DFT results

## fcc Au(111)/MAX-phase Ti2AlN(0001)
r²SCAN+rVV10 results
work of interfacial separation: 4.90 J m⁻²
smallest cross-interface atomic separation: 2.76 angstrom
contact potential difference V_CPD: 0.268 eV

## bcc V(110)/InSe(0001) [P63/mmc]
r²SCAN+rVV10 results
smallest cross-interface atomic separation: 2.40 angstrom
interface dipole: -0.0597 eV

## hexagonal Zr(0001)/fcc Au(111)
r²SCAN+rVV10 results
work of interfacial separation: 3.68 J m⁻²
smallest cross-interface atomic separation: 2.71 angstrom
contact potential difference V_CPD: -0.811 eV

## orthorhombic MgGeN2(100)/trigonal ZrSe2(0001)
r²SCAN+rVV10 results
work of interfacial separation: 0.502 J m⁻²
smallest cross-interface atomic separation: 2.09 angstrom
interface dipole: -0.608 eV

## Cr(110)/orthorhombic perovskite-type LaScO3(100) interface
r²SCAN+rVV10 with HSE06 band edges results
Schottky barrier height for electrons: 1.46 eV

## P6/mmm BaAg5(11-21) on I-42m Cu2ZnGeS4(001)
r²SCAN+rVV10 with HSE06 band edges results
remark: this method failed a lab check: a barrier's change between two metals on one substrate
Schottky barrier height for electrons: 0.582 eV
Schottky barrier height for holes: 1.08 eV

## bcc K(111)/rhombohedral Sb(0001)
r²SCAN+rVV10 results
work of interfacial separation: 0.652 J m⁻²
smallest cross-interface atomic separation: 3.54 angstrom
contact potential difference V_CPD: -2.02 eV

## P-3m1 TiS2(0001) on I41/amd ScVO4(100)
r²SCAN+rVV10 with HSE06 band edges results
valence-band edge of TiS2 above that of ScVO4: 2.29 eV
conduction-band edge of TiS2 above that of ScVO4: -1.23 eV

## C15 MgCu2(111)/fcc Cu(111)
r²SCAN+rVV10 results
work of interfacial separation: 3.36 J m⁻²
smallest cross-interface atomic separation: 2.47 angstrom
contact potential difference V_CPD: -0.442 eV

## film of TiGe2 on Cd2SeTe(110)
r²SCAN with HSE06 band edges results
remark: this method failed a lab check: a barrier's change between two contacts on one III–V crystal; this method failed a lab check: a barrier's change between two nitrides or other such compounds on Si or Ge
Schottky barrier height for electrons: -0.143 eV
Schottky barrier height for holes: 1.24 eV

## I4/mmm In(101) on Im-3m Cs(110), fit 2
r²SCAN+rVV10 results
work of interfacial separation: 0.669 J m⁻²
smallest cross-interface atomic separation: 3.53 angstrom
contact potential difference V_CPD: 1.83 eV

## hexagonal Na3P(0001)/cubic PbSe(111) heterojunction
r²SCAN+rVV10 with HSE06 band edges results
valence-band edge of Na3P above that of PbSe: -0.0787 eV
conduction-band edge of Na3P above that of PbSe: 0.768 eV

## bcc Ta(100)/cubic CaS(100), coincidence cell 2
r²SCAN+rVV10 results
remark: this method failed a lab check: work of separation
work of interfacial separation: 1.14 J m⁻²

## Cu3Au(111)/zircon-type HfSiO4(100) interface
r²SCAN+rVV10 results
separation between the metal and substrate slabs: 2.02 angstrom

## zinc-blende ZnTe(110)/cubic La2Hf2O7(110)
r²SCAN+rVV10 results
work of interfacial separation: 0.471 J m⁻²
smallest cross-interface atomic separation: 1.92 angstrom
interface dipole: 1.13 eV

## cubic HfRu(110)/fcc Al(110)
r²SCAN+rVV10 results
work of interfacial separation: 3.30 J m⁻²
smallest cross-interface atomic separation: 2.52 angstrom
contact potential difference V_CPD: 0.251 eV

## CuPd(110)/orthorhombic perovskite-type CaTiO3(001) interface
r²SCAN+rVV10 results
remark: this method failed a lab check: a work of adhesion's change between two substrates
work of separation (WoS): 1.25 J m⁻²
adhesion energy Wad (capped at twice the metal's surface energy): 1.25 J m⁻²
wetting angle: 111 degrees

## fcc Pt(111)/hexagonal MoSe2(0001)
r²SCAN+rVV10 results
smallest cross-interface atomic separation: 2.56 angstrom
interface dipole: 0.972 eV

## film of HfSi on GaAs(110)
r²SCAN with HSE06 band edges results
remark: this method failed a lab check: a barrier's change between two contacts on one III–V crystal; this method failed a lab check: a barrier's change between two nitrides or other such compounds on Si or Ge
Schottky barrier height for electrons: 0.359 eV
Schottky barrier height for holes: 0.866 eV

## rhombohedral Sb(0001)/triclinic CaGe2O5(10-1)
r²SCAN+rVV10 results
remark: this method failed a lab check: work of separation
work of interfacial separation: 0.435 J m⁻²

## ScN0.14O1.29/4H-SiC interface
dielectric-dependent PBE0 results
remark: a learned potential made the glass
calculated insulator band gap: 5.05 eV

## tetragonal SrWO4(001)/hexagonal ZnO(11-20) heterojunction
r²SCAN+rVV10 with HSE06 band edges results
valence-band edge of SrWO4 above that of ZnO: -1.14 eV
conduction-band edge of SrWO4 above that of ZnO: 2.29 eV

## P42/mnm GeO2(100) on Pnma SnS(100)
r²SCAN+rVV10 results
work of interfacial separation: 0.374 J m⁻²
smallest cross-interface atomic separation: 2.87 angstrom
interface dipole: 1.25 eV

## Ga0.3125Al0.6875P/AlP, (001) orientation, at the in-plane lattice constant of AlP
HSE06 + spin-orbit coupling results
conduction-band edge of AlP above that of Ga0.3125Al0.6875P: -0.173 eV
valence-band edge of Ga0.3125Al0.6875P above that of AlP: 0.201 eV
calculated Eg(Al0.6875Ga0.3125P): 2.22 eV
calculated Eg(AlP): 2.25 eV